Simulation summary

Calculations on La₂Hf₂O₅Te₂ (I4/mmm, tetragonal) with r2SCAN+rVV10 and r2SCAN yield a wavenumber of the most intense infrared band of 261 cm-1, an intensity of the strongest IR band of 4040 km/mol, an IR intensity summed over all modes of 13240 km/mol and a highest infrared-active longitudinal optical mode frequency of 966 cm-1.
Calculations on K2Hg3Ge2S8 (C2) with r2SCAN+rVV10 and r2SCAN yield a wavenumber of the most intense infrared band of 311 cm-1, an intensity of the strongest IR band of 523 km/mol, an IR intensity summed over all modes of 3705 km/mol and a highest infrared-active longitudinal optical mode frequency of 428 cm-1.
With r2SCAN+rVV10 and r2SCAN, we obtain for SrMg₅Bi₄ (P3̄m1, trigonal) a wavenumber of the most intense infrared band of 199 cm-1, an intensity of the strongest IR band of 1150 km/mol, an IR intensity summed over all modes of 3437 km/mol and a highest infrared-active longitudinal optical mode frequency of 243 cm-1.
Calculations on ZnNi₂F₆ (P4₂/mnm, tetragonal) with r2SCAN+U and HSE06 yield a wavenumber of the most intense infrared band of 425 cm-1, an intensity of the strongest IR band of 886 km/mol, an IR intensity summed over all modes of 1940 km/mol and a highest infrared-active longitudinal optical mode frequency of 540 cm-1.
With DFT-r2SCAN, we obtain for KReO₄ (I4₁/a, tetragonal) a wavenumber of the most intense infrared band of 923 cm-1, an intensity of the strongest IR band of 949 km/mol, an IR intensity summed over all modes of 1838 km/mol and a highest infrared-active longitudinal optical mode frequency of 972 cm-1.
With DFT-r2SCAN, we obtain for K₂PdF₆ (P3̄m1, trigonal) a wavenumber of the most intense infrared band of 587 cm-1, an intensity of the strongest IR band of 708 km/mol, an IR intensity summed over all modes of 1370 km/mol and a highest infrared-active longitudinal optical mode frequency of 634 cm-1.
With DFT-r2SCAN, we obtain for ZnTa₂O₆ (P321, trigonal) a wavenumber of the most intense infrared band of 174 cm-1, an intensity of the strongest IR band of 2775 km/mol, an IR intensity summed over all modes of 13657 km/mol and a highest infrared-active longitudinal optical mode frequency of 842 cm-1.
With DFT-r2SCAN, we obtain for BaCeO₃ (Imma, orthorhombic) a wavenumber of the most intense infrared band of 372 cm-1, an intensity of the strongest IR band of 1218 km/mol, an IR intensity summed over all modes of 6120 km/mol and a highest infrared-active longitudinal optical mode frequency of 598 cm-1.